| compound | space group | system | theory | remark | result |
|---|---|---|---|---|---|
| a-Al2O3 slab with 7.2 surface OH per nm² | - | reaction O-H* + AlMe2(OiPr) → O-AlMe2* + iPrOH (AlMe2(OiPr) = isopropoxodimethylaluminium) at a full inhibitor layer of aniline (bound by aniline + OH* → C6H6N* + H2O; 4.5 per nm²), 1.11 nm² supercell | HSE06-D3(BJ)//r2SCAN+rVV10 | not checked against measurements; a higher saddle may lie on the way; one patch of a glass that a learned potential made; the slab has a lower form | energy of the transition state with respect to the separated reactants 2.27 eV; energy barrier with respect to the adsorbed state 2.82 eV; inhibitor-induced shift in transition-state energy (inhibited minus uninhibited surface, each at its best site) 4.68 eV |
| amorphous indium gallium zinc oxide with an atomic ratio of In:Ga:Zn = 3:2:1 | - | Ga atom (bonded to 4 O at 1.84 to 1.90 Å) (the lower in coupling of 2 such), no defects, quench #2 | LAK on r2SCAN geometries | such values missed their lab check; a learned potential made the glass | ⁷¹Ga quadrupolar coupling constant C_Q 18.9 MHz |
| Al self-adatom on Al(100) | - | - | r2SCAN+rVV10 | this method missed its lab check on metal adatoms | ΔE_ads from the free atom (negative = exothermic) -3.198 eV |
| multilayer MoSe2 (N = 4) in the AbA–CaC–AbA–BaB stacking arrangement | - | bottom-up stacking notation, uppercase anions | HSE06-D3(BJ) on r2SCAN+rVV10 geometries | not checked against measurements | electrostatic potential difference (vacuum above minus vacuum below) -0.9 mV; vertical 2D polarization (up is positive) -0.008 pC/m |
| low quartz (SiO2) | - | H(i)-C(Si), q = +1 | r2SCAN | such values missed their lab check | defect-induced change in the 2p binding energy of one silicon atom 3.1 Å from the center of the defect (initial-state model, relative to the perfect crystal) 1.62 eV; defect-induced change in the 1s binding energy of one oxygen atom 3.1 Å from the center of the defect (initial-state model, relative to the perfect crystal) 1.16 eV; defect-induced change in the 1s binding energy of one oxygen atom 3.2 Å from the center of the defect (initial-state model, relative to the perfect crystal) 0.98 eV; defect-induced change in the 1s binding energy of one oxygen atom 3.5 Å from the center of the defect (initial-state model, relative to the perfect crystal) 0.71 eV; defect-induced change in the 2p binding energy of one silicon atom 3.6 Å from the center of the defect (initial-state model, relative to the perfect crystal) 1.46 eV; initial-state ΔEB(O 1s), defective minus perfect crystal, for a single atom 3.7 Å from the defect centre (lower signed value of 2 site types there) 0.54 eV |
| clean GaN(10-10), with one In atom in the nearest like top site that isn't bonded to the site | - | reaction NH3(g) → NH2* + H* (dissociative adsorption; NH2 goes to the Ga atom and H to the N atom) at two bonded surface atoms (bare Ga and bare N), 1.32 nm² cell | RPBE//r2SCAN+rVV10 | not checked against measurements; the adsorbed state is at another site | binding energy before reaction (negative if bound) -1.05 eV |
| beta-Ga2O3 | - | V(Ga), charge 0, spin 1/2, on the Ga site with 4 O at a mean 1.84 Å, about C1 symmetry, nucleus: Ga with 4 O at 1.83 to 1.85 Å, 3.98 Å from the atom with the most spin | r2SCAN on HSE06 geometries | this charge is never the stable one | CQ(⁶⁹Ga) 16.0 MHz; ∫(ρ↑ − ρ↓) dV over the atom's Voronoi cell 0.001 electrons |
| the reaction RuO4(g) → Ru(s) + 2 O2(g) | - | - | ωB97M-V with measured sublimation enthalpies | this method missed its lab check | enthalpy change of the reaction at 298 K 0.17 eV |
| an NbOI2-type monolayer of NbOI2 | - | at +2% biaxial strain, relaxed from a polar start | LDA | the same calculation in r2SCAN+rVV10 missed its lab check | polar displacement of the metals along the metal-oxygen chain axis 0.113 Å |
| hydrogenated a-C containing 36 atom % H (C96H54 supercell) | - | one triplet O2 molecule | transition-state theory on r2SCAN+rVV10 | not checked against measurements; the glass is a bond-switching model; the search can miss sites where the gas takes an electron or reacts; may hold only below about 10^5 Pa; uncertain by an order of magnitude or more; a real film may be far more permeable; in some cells a lower path may be missing, or another electronic state may be lower, or the top is approximate, as no saddle converged | 5-cell median of log₁₀ permeability at 25 °C in the dilute limit, with permeability in mol·m/(m²·s·Pa) -37.4 |
| amorphous InGaZnO4 | - | O atom (neighbours Ga at 1.84 Å (which has 3 O), Ga at 1.86 Å (4 O), In at 2.18 Å (6 O); 2.9 Å from the defect) at an O vacancy (charge +1; the missing O was bonded to 1 In, 1 Ga and 2 Zn; nearest metals Ga at 1.9 Å, Zn at 2.3 Å, In at 2.4 Å, Zn at 2.4 Å and In at 3.6 Å) | LAK on r2SCAN geometries | a learned potential made the glass; it may ionize in a larger cell; this form is never the stable one in HSE06 | s-like net spin within the atom's PAW radius 0.005 electrons; atomic p spin population (PAW sphere) 0.056 electrons |
| EI fragmentation MnI(CO)3 + e⁻ → [CO]⁺ + MnI(CO)2 + 2e⁻ (gas phase) | - | - | ωB97M-V//ωB97X-D3(BJ) | not checked against measurements; a ground state's spin is unsure | thermodynamic energy threshold E_thr at 0 K 14.72 eV |
| amorphous indium gallium zinc oxide with an atomic ratio of In:Ga:Zn = 2:1:3 | - | Zn atom (bonded to 5 O; to 4 O without the defect; 2.99 Å from the defect) at an O vacancy holding one H (charge -1; as H on metal; the missing O was bonded to 2 In, 1 Ga and 1 Zn; nearest metals In at 2.1 Å, Zn at 2.1 Å, Ga at 2.1 Å, In at 2.2 Å and Zn at 3.3 Å) | r2SCAN | not checked against measurements; a learned potential made the glass; metals trap two of the electrons, and in HSE06 such forms are almost never as stable as charge +1; includes a lasting rearrangement of the glass; without the cell's charged background, about 0.2 eV higher per unit of positive charge; with the core hole its sign may differ | Zn 1s binding energy shift in the initial-state approximation, relative to the Zn mean in the pristine film 0.14 eV; initial-state Zn 1s core-level binding energy shift relative to the same atom in the defect-free structure -0.09 eV |
| Sc- and Nb-codoped o-ZrO2 (Pca2₁), Sc at 6.25% and Nb at 6.25% of the cation sublattice | - | fully relaxed Zr28Sc2Nb2O64 supercell, one special quasi-random structure | r2SCAN+rVV10 | - | average volume per cation 33.63 Å³; d_polar, anion average, referenced to fluorite sites 0.287 Å |
| N1 Ti1 | Fm-3m | uniaxial strain εzz, z ⊥ (110), εxx = εyy = εxy = 0 | r2SCAN | not checked against measurements; run without spin, though a magnetic state lies lower at the highest stress; in r2SCAN an instability sets in before the peak | theoretical strength in uniaxial strain, taken at the first true-stress peak 58.5 GPa; engineering tensile strain at peak stress 30 %; ideal strength divided by the uniaxial-strain modulus 0.104 |
| (100) face of silicon, 2×1 reconstructed and covered with one hydrogen per dimer atom, after 3.4 hydrogen atoms per square nanometer are swapped for chlorine | - | recoil ejection of SiCl from the surface, whole SiCl group kicked along the outward surface normal, 3 Si–Si bonds to the surface, group's Si atom 1.96 Å below the topmost atom, 1.18 nm² cell, 0 K | r2SCAN | - | mean length of its Si-Si bonds to the surface (before the kick) 2.37 Å; Si-Cl bond length within the group (before the kick) 2.07 Å; sum of Bader charges over the group's atoms prior to recoil -0.12 e |